At the DFT (r2SCAN) level, Y2Ni4RuGe3 (P-4m2, No. 115) shows an atomic volume of 15.8 Å3/atom.
According to DFT (r2SCAN), Ti3SnB (Pm-3m, No. 221) has a B 2p electron count per atom (filled states) of 2.7 and a normalized first moment of the occupied B 2p projected density of states about EF of -2.83 eV.
According to DFT (r2SCAN), Cu5ZnGe (Cmmm) has a distance between nearest copper atoms of 2.46 Å, a Cu–Ge nearest-neighbor distance of 2.46 Å and a Cu–Zn nearest-neighbor distance of 2.52 Å.
According to DFT (r2SCAN), YbCoGe2 (Cmcm) has a DOS(EF) (with SOC) of 1.45 per eV per atom.
At the DFT (r2SCAN) level, Sr2Au4InSn3 (P-4m2) shows an average partial charge on strontium by Bader partitioning of 1.45 e, an average partial charge on gold by Bader partitioning of -1.04 e, an average partial charge on indium by Bader partitioning of 0.40 e and an average partial charge on tin by Bader partitioning of 0.29 e.
At the r²SCAN+rVV10 level, ordered Sn0.5Ge0.5Se (P2_1/m, No. 11) shows a Fermi-level DOS projected onto Sn 5s orbitals (per eV per Sn atom) of 0.00, a Fermi-level DOS projected onto Sn 5p orbitals (per eV per Sn atom) of 0.002, a Fermi-level DOS projected onto Ge 4s orbitals (per eV per Ge atom) of 0.00, a Fermi-level DOS projected onto Ge 4p orbitals (per eV per Ge atom) of 0.003 and a Fermi-level DOS projected onto Se 4p orbitals (per eV per Se atom) of 0.001.
At the DFT (r2SCAN) level, Ti2Ni2Cu2InGa (P-4m2, No. 115) shows a real permittivity ε′ at 633 nm of 6.5 and an ε2 at 633 nm of 14.
According to r²SCAN+rVV10, CsInAl2Br8 (R-3) has an Al–Br nearest-neighbor distance of 2.30 Å, an In–Br nearest-neighbor distance of 3.30 Å and a Cs–Br nearest-neighbor distance of 3.74 Å.
At the DFT (r2SCAN) level, LiNpSeS (R3m, No. 160) shows a mh* (ab plane) of 0.68 mₑ and a c-axis hole effective mass of 2.5 mₑ.
At the DFT (r2SCAN) level, Nb5CrRu4 (P4/mmm) shows a product of resistivity and electron mean free path along the least favourable axis of 27.0 ×10⁻¹⁶ Ω m² and a spin polarization of the current of -4 %.
At the r²SCAN+rVV10 level, AgTeSe (R3m, No. 160) shows a product of resistivity and electron mean free path along the least favourable axis of 17.5 ×10⁻¹⁶ Ω m².
At the r²SCAN+rVV10 level, BaCuAmSe3 (Cmcm) shows an Am spin moment magnitude (with SOC) of 5.79 Bohr magnetons and a total spin magnetic moment with spin-orbit coupling of 5.86 μB per formula unit.
According to DFT (r2SCAN), the 119Sn Mössbauer parameters of La8GaSn2 (C2/m, No. 12) has a Sn isomer shift relative to CaSnO3 or SnO2 of 1.83 mm/s, a QS(Sn) of 0.43 mm/s, a principal EFG component Vzz at the Sn site of -4.65 ×10²¹ V/m² and a Sn quadrupolar asymmetry parameter ηQ of 0.84.
According to r²SCAN+rVV10, the 121Sb Mössbauer parameters of Ba2MgSbAs (Cmc2_1, No. 36) has a δ(Sb) relative to InSb of 1.19 mm/s, a signed quadrupole coupling constant (QCC) of Sb of 3.82 mm/s, a principal EFG component Vzz at the Sb site of -8.72 ×10²¹ V/m² and a Sb quadrupolar asymmetry parameter ηQ of 0.14.
According to r²SCAN+rVV10, Sr2(CN2)I2 (C2/m) has a me* of 0.51 mₑ.
At the DFT (r2SCAN) level, B-Nb2O5 shows an electron DOS mass mde of 2.9 mₑ, an effective DOS Nc (T = 300 K) of 1.2e+20 cm⁻³, an energy separation to the next conduction band of 0.08 eV, a hole eff. mass of 3.5 mₑ, a valence-band density-of-states effective mass of 4.6 mₑ and a VB effective density of states at 300 K of 2.5e+20 cm⁻³.
According to r²SCAN+U, Co4B6O13 (I-43m, No. 217) has a largest local spin moment inside an integration sphere of 2.52 Bohr magnetons, an average spin splitting within 1 eV below the valence band maximum of 0.041 eV and an average spin splitting within 1 eV above the conduction band minimum of 0.022 eV.
According to DFT (r2SCAN), YbNi2Sn (Fm-3m, No. 225) has a Ni–Sn nearest-neighbor distance of 2.77 Å and an Yb–Ni nearest-neighbor distance of 2.77 Å.
According to DFT (r2SCAN), Y2MnIr3Ge4 (P-4m2, No. 115) has a largest local spin moment inside an integration sphere of 3.60 Bohr magnetons.
According to DFT (r2SCAN), GdMgIn (P-62m) has a shear modulus G of 41.4 GPa, a Young's modulus (Y) of 99.6 GPa, a transverse contraction ratio of 0.20, a density of 6.32 g/cm^3, a bulk modulus B of 55.9 GPa and a universal anisotropy index (5G_V/GR + KV/KR − 6) of 0.32.
At the r²SCAN+U level, Sr2NiWO6 (C2/m, No. 12) shows an average Bader volume of Sr of 15.7 Å3, an average Bader volume of Ni of 8.5 Å3, an average Bader volume of W of 8.3 Å3 and an average Bader volume of O of 12.5 Å3.
At the DFT (r2SCAN) level, NpCoBeP2 (I-4m2, No. 119) shows a free-carrier plasma energy without interband screening of 3.32 eV, an energy of the lowest plasmon mode of 18.33 eV, a solar absorptance at zero transmittance of 47 %, a luminous transmittance of a 10 nm thick film of 28 % and an avg. Im ε_inter for λ from 800 to 2500 nm of 28.
According to hybrid DFT (HSE06), ZnNiSnO4 (Imma, No. 74) has a largest unsigned sphere-projected magnetic moment among nickel sites of 1.71 Bohr magnetons.
According to DFT (r2SCAN), YPtSi2 (Cmcm, No. 63) has an elastic stiffness C11 of 185 GPa, an elastic stiffness C12 of 120 GPa, an elastic stiffness C13 of 74.2 GPa, an elastic stiffness C22 of 209 GPa, an elastic stiffness C23 of 129 GPa and an elastic stiffness C33 of 211 GPa.
At the DFT (r2SCAN) level, VMo2B2 (Cmmm, No. 65) shows an unscreened plasma frequency of 4.95 eV, an RMS Fermi velocity of 4.97 ×10⁵ m/s, a resistivity–mean free path product (ρλ) of 10.6 ×10⁻¹⁶ Ω m², a smallest intraband plasma frequency of 4.16 eV, an ωp,max of 5.33 eV and a product of resistivity and electron mean free path along the most favourable axis of 9.16 ×10⁻¹⁶ Ω m².
At the DFT (r2SCAN) level, La3Mg3PdPt2 (P-62m, No. 189) shows a calculated band gap in the presence of spin-orbit coupling of 0.00 eV.
According to DFT (r2SCAN), LaPt4Al (Cmmm) has an elastic stiffness C44 of 30.0 GPa, an elastic stiffness C55 of 101 GPa and an elastic stiffness C66 of 43.2 GPa.
At the r²SCAN+rVV10 level, In2SnTe4 (I-4, No. 82) shows a calculated band gap of 0.45 eV.
According to hybrid DFT (HSE06), Mn3Ti3Te2O16 (Cm) has a calculated lowest direct bandgap of 1.78 eV and a calculated band gap in the presence of spin-orbit coupling of 1.71 eV.
According to DFT (r2SCAN), La2H4S (R-3m, No. 166) has a mh* (ab plane) of 0.31 mₑ and a c-axis hole effective mass of 5.5 mₑ.
According to r²SCAN+U, LaMn4Am3O12 (Pm, No. 6) has an Am 6d electron count per atom (filled states) of 1.2, a normalized first moment of the occupied Am 6d projected density of states about EF of -4.62 eV, an Am 5f electron count per atom (filled states) of 6.2, a normalized first moment of the occupied Am 5f projected density of states about EF of -0.80 eV, an O 2p electron count per atom (filled states) of 4.9 and a normalized first moment of the occupied O 2p projected density of states about EF of -4.06 eV.
According to DFT (r2SCAN), Pu3MgAu4 (Pmmm) has a Pu 6d electron count per atom (filled states) of 2.4, a normalized first moment of the occupied Pu 6d projected density of states about EF of -2.85 eV, a Pu 5f electron count per atom (filled states) of 5.5, a normalized first moment of the occupied Pu 5f projected density of states about EF of -0.91 eV, an Au 5d electron count per atom (filled states) of 9.6 and a normalized first moment of the occupied Au 5d projected density of states about EF of -4.99 eV.